Simulation summary

r2SCAN meta-GGA gives VRhIr4 [Cmmm] a formation energy from the elements of -0.33 eV atom⁻¹. r2SCAN meta-GGA predicts that NaPd4As3 [Imm2, No. 44] has a formation energy from the elements of -0.42 eV atom⁻¹. r2SCAN meta-GGA gives CaYGa2 [P4/mmm, No. 123] a formation energy from the elements of -0.57 eV atom⁻¹. r2SCAN meta-GGA predicts that TiCoCu [Cmcm] has a formation energy from the elements of -0.21 eV atom⁻¹. r2SCAN+rVV10 predicts that Nb2Te9 [P-1, No. 2] has a formation energy from the elements of -0.33 eV atom⁻¹. r2SCAN+rVV10 gives La8Sb4Te3 [C2/m, No. 12] a formation energy from the elements of -1.52 eV atom⁻¹. r2SCAN meta-GGA predicts that ZnIn8 [I4/mmm, No. 139] has a formation energy from the elements of 0.06 eV atom⁻¹. r2SCAN meta-GGA gives Na2Li2PaS4 [C2/m] a formation energy from the elements of -1.61 eV atom⁻¹. r2SCAN+rVV10 predicts that Sn3Sb2As [I4/mmm] has a formation energy from the elements of -0.01 eV atom⁻¹. r2SCAN+rVV10 gives C13H16S5 [P2_1, No. 4] a formation energy from the elements of 0.00 eV atom⁻¹. r2SCAN meta-GGA gives V2Co9Al [P4/mmm, No. 123] a formation energy from the elements of -0.07 eV atom⁻¹. r2SCAN+rVV10 gives Ge3As2P [C2/m, No. 12] a formation energy from the elements of -0.04 eV atom⁻¹. r2SCAN+rVV10 predicts that Li2AgAsSe4 [I-4] has a formation energy from the elements of -0.56 eV atom⁻¹. r2SCAN meta-GGA predicts that Mn2Rh5SnB2 [P4/mbm] has a formation energy from the elements of -0.52 eV atom⁻¹. r2SCAN meta-GGA predicts that Mg6Ga10Al [P-31m, No. 162] has a formation energy from the elements of 0.00 eV atom⁻¹. r2SCAN meta-GGA predicts that CePdGa6 [P4/mmm, No. 123] has a formation energy from the elements of -0.55 eV atom⁻¹. r2SCAN meta-GGA predicts that KEuBeF6 [P2_1/m, No. 11] has a formation energy from the elements of -3.67 eV atom⁻¹. r2SCAN meta-GGA predicts that Ca6Pd2Au [Immm, No. 71] has a formation energy from the elements of -0.52 eV atom⁻¹. r2SCAN meta-GGA gives La3Ni2Ge3 [Cmcm, No. 63] a formation energy from the elements of -0.80 eV atom⁻¹. r2SCAN meta-GGA gives Y2Rh6B [Fm-3m, No. 225] a formation energy from the elements of -0.75 eV atom⁻¹. r2SCAN meta-GGA predicts that Ba2Ag3Zn4Sn [P-4m2, No. 115] has a formation energy from the elements of -0.26 eV atom⁻¹. r2SCAN meta-GGA gives LiAc2NpS5 [Cmc2_1, No. 36] a formation energy from the elements of -2.25 eV atom⁻¹. r2SCAN meta-GGA gives Mo2Mn4Al3C3 [C2/c, No. 15] a formation energy from the elements of -0.16 eV atom⁻¹. r2SCAN+U predicts that Ni2AlO4 [Imma] has a formation energy from the elements of -1.88 eV atom⁻¹. r2SCAN+U+rVV10 predicts that TlMnAsI6 [P312, No. 149] has a formation energy from the elements of -0.49 eV atom⁻¹. r2SCAN meta-GGA predicts that KNaOsO4 [I-4] has a formation energy from the elements of -1.45 eV atom⁻¹. r2SCAN meta-GGA gives ScMgCo4B4 [P4/mmm, No. 123] a formation energy from the elements of -0.38 eV atom⁻¹. r2SCAN+U predicts that SrCa2CuF8 [P-1, No. 2] has a formation energy from the elements of -3.62 eV atom⁻¹. r2SCAN meta-GGA predicts that MnNi3Ga [C2/c] has a formation energy from the elements of -0.28 eV atom⁻¹. r2SCAN meta-GGA gives Ba3La2(CO3)5F2 [C2/m, No. 12] a formation energy from the elements of -2.68 eV atom⁻¹. r2SCAN meta-GGA predicts that YScS2 [R-3m, No. 166] has a formation energy from the elements of -2.17 eV atom⁻¹. r2SCAN+rVV10 predicts that RbPbVS4 [P2_1/m, No. 11] has a formation energy from the elements of -1.05 eV atom⁻¹.